Calculated properties

Task: estimate the r2SCAN on r2SCAN+rVV10 geometries result for a Cl atom (bonded to Mo) of intact adsorbed MoCl5 on pristine Mo(110) (0.89 nm⁻² coverage) (remark: may be in another magnetic state; at best metastable, as a reacted form is lower).
Answer: net Bader charge of the chlorine atom in the ground state -0.57 e

Task: estimate the r2SCAN on r2SCAN+rVV10 geometries result for a Cl atom (in Cl2Ge; bonded to Ge) of reacted GeCl4 (split into Cl3Ge (on Ni and Si) and Cl (on Si)) on pristine NiSi(010) in the Pnma setting with b as the smallest lattice parameter (0.89 nm⁻² coverage) (remark: the thin slab distorts; the surface is metastable, as it has a lower form; other products may be lower; a charge-transfer final state, so the main line may lie higher).
Answer: Bader charge on Cl in the core-hole state, including the charge of the hole 0.05 e and number of electrons gained by the adsorbate on core-hole formation from Bader analysis, which overestimates the charge transfer 0.70

Q: What does r2SCAN on r2SCAN+rVV10 geometries give for a Cl atom (bonded to In) of intact adsorbed InCl3 on clean (100) surface of silicon with p(2×2) ordering of buckled dimers (0.85 nm⁻² coverage) (remark: partly dissociated, with a bond stretched by over 18%; at best metastable, as a reacted form is lower)?
A: The net Bader charge of the chlorine atom in the ground state is -0.57 e.

Task: estimate the r2SCAN on r2SCAN+rVV10 geometries result for a Cl atom (in a molecule with no bond to the surface; bonded to 3 F) of intact adsorbed ClF3 on a-SiO$_{2}$ functionalized with OH at 4.1 groups/nm² (0.69 nm⁻² coverage) (remark: one small patch, and a learned potential made the glass; the surface is metastable, as it has a lower form; less sure, as electrons probably drifted into a level that the hole pulls down; a charge-transfer final state, so the main line may lie higher).
Answer: Bader charge on Cl in the core-hole state, including the charge of the hole 1.26 e and number of electrons gained by the adsorbate on core-hole formation from Bader analysis, which overestimates the charge transfer 0.42

Task: estimate the r2SCAN on r2SCAN+rVV10 geometries result for a Cl atom (in ClSi; bonded to Si) of reacted SiH3Cl (split into ClSi (on Rh) and 3 × H (on Rh)) on pristine Rh(111) (1.01 nm⁻² coverage) (remark: other products may be lower).
Answer: net Bader charge of the chlorine atom in the ground state -0.74 e, Bader charge on Cl in the core-hole state, including the charge of the hole -0.07 e and number of electrons gained by the adsorbate on core-hole formation from Bader analysis, which overestimates the charge transfer 0.86

Task: estimate the r2SCAN on r2SCAN+rVV10 geometries result for a Cl atom (in Cl4Ta; bonded to Ta, and to Hf of the surface; Cl-Ta 2.49 Å, Cl-surface Hf 2.59 Å) of the adsorbed product of the step O-H* + TaCl5 → O-TaCl4* + HCl on hydroxylated monoclinic HfO$_{2}$ ($\bar{1}$11) facet with 2.3 terminal OH and 2.3 μ-OH groups per nm² (0.76 nm⁻² coverage) (remark: the product may have lower forms).
Answer: net Bader charge of the chlorine atom in the ground state -0.61 e, Bader charge on Cl in the core-hole state, including the charge of the hole 0.04 e and number of electrons gained by the adsorbate on core-hole formation from Bader analysis, which overestimates the charge transfer 0.22

Q: What does r2SCAN on r2SCAN+rVV10 geometries give for a Cl atom (in ClMoO2; bonded to Mo) of the adsorbed product of the step O-H* + MoO2Cl2 → O-MoO2Cl* + HCl on dimer-reconstructed Si$_{0.5}$Ge$_{0.5}$(100) bearing OH on Si and H on Ge in all dimers, in an alternating left-right pattern along the row (0.82 nm⁻² coverage) (remark: one random arrangement of the alloy; the product may have lower forms)?
A: The net Bader charge of the chlorine atom in the ground state is -0.48 e.

Q: What does r2SCAN on r2SCAN+rVV10 geometries give for a Cl atom (bonded to 3 Ir of the surface; one of 2 alike) of the adsorbed product of the step SiH2Cl* → SiH2* + Cl* (earlier: SiH2Cl2 dissociates at its bond to Cl) on pristine Ir(111) (0.98 nm⁻² coverage) (remark: one H had left the Si atom beforehand, which the equation doesn't show; the product may have lower forms)?
A: The net Bader charge of the chlorine atom in the ground state is -0.38 e, the Bader charge on Cl in the core-hole state, including the charge of the hole is 0.00 e and the number of electrons gained by the adsorbate on core-hole formation from Bader analysis, which overestimates the charge transfer is 0.66.

Q: What does r2SCAN on r2SCAN+rVV10 geometries give for a Cl atom (bonded to Mo) of intact adsorbed MoCl5 on pristine NiAl(110) (1.08 nm⁻² coverage) (remark: may be in another magnetic state)?
A: The net Bader charge of the chlorine atom in the ground state is -0.50 e and the local spin magnetic moment on Cl in the ground state is -0.11 Bohr magnetons.

Task: estimate the r2SCAN on r2SCAN+rVV10 geometries result for a Cl atom (bonded to Si of the surface; Cl-surface Si 2.02 Å; one of 3 alike) of the adsorbed product of the step HfCl3* → HfCl2* + Cl* (earlier: HfCl4 dissociates at its bond to Cl) on beta-Si$_{3}$N$_{4}$ (0001) (clean surface) (0.67 nm⁻² coverage) (remark: the surface is metastable, as it has a lower form; the product may have lower forms).
Answer: net Bader charge of the chlorine atom in the ground state -0.74 e, Bader charge on Cl in the core-hole state, including the charge of the hole 0.03 e, number of electrons gained by the adsorbate on core-hole formation from Bader analysis, which overestimates the charge transfer 0.22 and CLS_max − CLS_min for Cl 2p3/2 over like atoms (initial state) 0.22 eV

Task: estimate the r2SCAN on r2SCAN+rVV10 geometries result for a Cl atom (bonded to Ta) of intact adsorbed TaCl5 on a-Al$_{2}$O$_{3}$ functionalized with OH at 7.2 groups/nm² (0.90 nm⁻² coverage) (remark: one small patch, and a learned potential made the glass; the surface is metastable, as it has a lower form; a bond of the surface opens).
Answer: net Bader charge of the chlorine atom in the ground state -0.60 e, Bader charge on Cl in the core-hole state, including the charge of the hole 0.07 e and number of electrons gained by the adsorbate on core-hole formation from Bader analysis, which overestimates the charge transfer 0.17

Task: estimate the r2SCAN on r2SCAN+rVV10 geometries result for a Cl atom (bonded to Al and 2 Ru of the surface; one of 2 alike) of reacted GaCl3 (split into ClGa (on Ru) and 2 × Cl (on Al and Ru)) on pristine RuAl(110) (1.00 nm⁻² coverage) (remark: other products may be lower).
Answer: net Bader charge of the chlorine atom in the ground state -0.63 e, Bader charge on Cl in the core-hole state, including the charge of the hole -0.11 e and number of electrons gained by the adsorbate on core-hole formation from Bader analysis, which overestimates the charge transfer 0.57

Task: estimate the r2SCAN on r2SCAN+rVV10 geometries result for a Cl atom (in Cl2HSi; bonded to Si) of reacted SiHCl3 (split into Cl2HSi (on O and Zr) and Cl (on Zr)) on hydroxyl-covered monoclinic ZrO$_{2}$($\bar{1}$11) with a bridging OH density of 4.5 × 10¹⁴ cm⁻² (0.75 nm⁻² coverage) (remark: other products may be lower).
Answer: net Bader charge of the chlorine atom in the ground state -0.76 e, Bader charge on Cl in the core-hole state, including the charge of the hole 0.02 e and number of electrons gained by the adsorbate on core-hole formation from Bader analysis, which overestimates the charge transfer 0.18

Q: What does r2SCAN on r2SCAN+rVV10 geometries give for a Cl atom (bonded to Si, and to Ru of the surface; one of 3 alike) of intact adsorbed SiCl4 on pristine Ru(0001) (0.99 nm⁻² coverage) (remark: at best metastable, as a reacted form is lower)?
A: The net Bader charge of the chlorine atom in the ground state is -0.73 e, the Bader charge on Cl in the core-hole state, including the charge of the hole is -0.15 e and the number of electrons gained by the adsorbate on core-hole formation from Bader analysis, which overestimates the charge transfer is 0.61.

Task: estimate the r2SCAN on r2SCAN+rVV10 geometries result for a Cl atom (bonded to 3 Cu of the surface; one of 3 alike) of reacted SbCl3 (split into Sb (on Cu) and 3 × Cl (on Cu)) on pristine Cu(111) (1.14 nm⁻² coverage) (remark: other products may be lower).
Answer: net Bader charge of the chlorine atom in the ground state -0.53 e, Bader charge on Cl in the core-hole state, including the charge of the hole -0.02 e, number of electrons gained by the adsorbate on core-hole formation from Bader analysis, which overestimates the charge transfer 0.61 and CLS_max − CLS_min for Cl 2p3/2 over like atoms (initial state) 0.05 eV

Task: estimate the r2SCAN on r2SCAN+rVV10 geometries result for a Cl atom (in Cl2Ga; bonded to Ga; one of 2 alike) of reacted GaCl3 (split into Cl2Ga (on O) and Cl (on Zn)) on amorphous InGaZnO4 with 6.9 OH per nm² (coverage 0.86 per nm²) (remark: one small patch, and a learned potential made the glass; the surface is metastable, as it has a lower form; other products may be lower).
Answer: net Bader charge of the chlorine atom in the ground state -0.57 e, Bader charge on Cl in the core-hole state, including the charge of the hole 0.15 e, number of electrons gained by the adsorbate on core-hole formation from Bader analysis, which overestimates the charge transfer 0.20 and CLS_max − CLS_min for Cl 2p3/2 over like atoms (initial state) 0.23 eV